Calculated properties

Q: What does r2SCAN+rVV10 give for an S atom (bonded to 2 O, and to Cu of the surface) of intact adsorbed SO2 on clean Cu(111) surface (surface concentration Γ = 1.14 nm⁻²)?
A: The shortest S-O bond distance is 1.53 angstrom, the longest S-O bond distance is 1.57 angstrom, the S–Cu(surf) bond length is 2.25 angstrom and the perpendicular height above the outermost heavy atom of the adsorbate-free substrate is 2.1 angstrom.